Calculated properties

* (11-20)-oriented trigonal Pb2CdSTe2 surface (P-3m1), 8.7 Å slab: PET-MAD-S 1.6 (machine-learned potential) E_surf 0.17 J/m^2
* tetragonal Mg2Ag2In (P4/mbm), Sn-for-In substitution, sublattice concentration 1/6: HSE06 hybrid DFT (remark: doubtful) DOS within ~0.4 eV of EF 0.236 states/eV per atom
* (10-10)-oriented hexagonal FeNi2 surface (P-62m), 5.9 Å slab: HSE12 (remark: doubtful: the cells may be in different spin or electronic states, so their differences needn't come from the stated change) DOS within ~0.2 eV of EF 0.213 states/eV per atom, spin polarization near EF 17.33 %, largest atomic spin magnetic moment 3.340 μB
* LaY3Zr4O14 (R-3m): r2SCAN meta-GGA density ρ 5.578 g/cm^3, mean nearest-neighbour distance 2.140 Å, lattice parameter along the a axis 7.485 Å, c 18.31 Å, mean nearest-neighbour (NN) distance of zirconium for a coordination number of 6 2.088 Å
* orthorhombic Pd3Ag5 (Cmmm), neutral missing Pd atom (next to 10 Ag and 2 Pd), cell size N_atoms = 32: r2SCAN+SOC DOS within ~0.4 eV of EF 0.341 states/eV per atom
* Ta2NbP (Cmcm), (010) surface, 14.4 Å film: HSE06 hybrid DFT vacuum work function 4.44 eV
* tetragonal MnCoTe2 (P-4m2), sheet, 2-layer slab: rVV10 (remark: doubtful) cleavage energy 0.53 J/m^2
* monoclinic Ca2Hf3O8 (C2/m): MACE-MPA-0 (machine-learned potential) atomic volume 14.4 Å3/atom